| Compound | System | Functional | Remark | Result |
|---|---|---|---|---|
| S on the Si site at the coincidence interface between tetragonal MoSi2(110) and Ti-terminated TiN(111) | one solute atom per 0.71 nm², matched at 4:9 surface cells, rotated by 0.1°, TiN strained by 0.9% and 0.6% | r2SCAN | not checked against measurements; an idealized interface, with no sites tried inside the TiN; the conductor would break within itself first | E_seg,FS (substitutional site in bulk MoSi2, solute on the MoSi2 fracture surface, negative if favourable) -2.72 eV |
| Si substituting for Mo at the coincidence interface of tetragonal MoSi2(110) with Ti(0001) | one antisite atom per 0.71 nm², matched at 4:9 surface cells, rotated by 0.1°, Ti strained by 2.8% and 2.5% | r2SCAN | not checked against measurements; an idealized interface, with no sites tried inside the Ti; a lower, rearranged form isn't counted; the conductor would break within itself first | antisite free-surface segregation energy, MoSi2 fracture surface vs bulk MoSi2 substitutional site (negative if favourable) -4.68 eV |